Calculated properties

With r²SCAN, we obtain for Pd_Ir in Ir₂MoMg (P4/mmm) (1 in 16) a substitution energy E_sub of 0.06 eV.
Calculations on Sb_Te (next to 3 Cd and 1 Hg) in Hg₄Cd₂MgTe₇ (Cm) (1 in 21) with PET-MAD-S 1.6 (machine-learned potential) yield a substitution energy E_sub of 1.30 eV.
Calculations on P_As in Pd₇MgSb₂As₂ (C2/m) (1 in 8) with TM (remark: doubtful: it includes the strain energy of another functional's geometry) yield a substitution energy E_sub of -0.18 eV.
With GGA-PBEsol, we obtain for P_S (site 5 of 5) in ordered CdS₀.₆₂₅Te₀.₃₇₅ (Cm) (1 in 10) a substitution energy E_sub of 1.77 eV.
Calculations on Co_Ge in rutile GeO₂ (1 in 8) with r²SCAN (remark: doubtful) yield a substitution energy E_sub of 2.45 eV.
With HSE, we obtain for Zn substituting for Pd in Sc4PdNi2Cu (R-3m) (1 in 4) (remark: doubtful: it includes the strain energy of another functional's geometry) a substitution energy E_sub of 1.45 eV.
With vdW-DF-cx, we obtain for Hg substituting for Zn (site 2 of 2) in Cd2Zn3S5 (C2) (1 in 9) (remark: doubtful: it includes the strain energy of another functional's geometry) a substitution energy E_sub of 1.10 eV.
With r²SCAN, we obtain for Al_Sn in Sn₂Pd₄ScY (R3̄m) (1 in 8) (remark: doubtful) a substitution energy E_sub of -0.31 eV.
With r²SCAN, we obtain for Ag_Cd (site 3 of 3) in Cd₅Rb₂As₄ (Cmcm) (1 in 20) a substitution energy E_sub of 0.93 eV.
With GGA-PBEsol, we obtain for Pd_Cu (site 2 of 3) in Cu₅Mo (P4/mmm) (1 in 45) (remark: doubtful) a substitution energy E_sub of -0.20 eV.
Calculations on Sr substituting for Na in KNa2Cu3P2 (R-3m) (1 in 8) with r2SCAN+D4 (remark: doubtful: it includes the strain energy of another functional's geometry) yield a substitution energy E_sub of -0.41 eV.
Calculations on Sn substituting for Zr (3-fold site) in ZrMoCN (P3) (1 in 9) with TM (remark: doubtful: it includes the strain energy of another functional's geometry) yield a substitution energy E_sub of 2.66 eV.